Calculated properties

According to r²SCAN, YbTaRu$_2$ in P4/mmm, No. 123 has a mean Bader charge on ytterbium atoms of 1.28 e, a mean Bader charge on tantalum atoms of 1.34 e and a mean Bader charge on ruthenium atoms of -1.31 e.

According to r²SCAN, Rh$_5$Ir in C2/m, No. 12 has a mean Bader charge on rhodium atoms of 0.03 e and a mean Bader charge on iridium atoms of -0.15 e.

At the r²SCAN level, Cm$_3$Si$_2$S$_8$I in C2/c, No. 15 shows a mean net atomic charge of curium from Bader analysis of 1.92 e, a mean Bader charge on silicon atoms of 2.73 e, a mean Bader charge on sulfur atoms of -1.33 e and a mean Bader charge on iodine atoms of -0.58 e.

At the r2SCAN+U level, PbNi$_2$GeO$_6$ in R3, No. 146 shows a mean Bader charge on lead atoms of 2.11 e, a mean Bader charge on nickel atoms of 1.32 e, a mean Bader charge on germanium atoms of 2.49 e and a mean Bader charge on oxygen atoms of -1.21 e.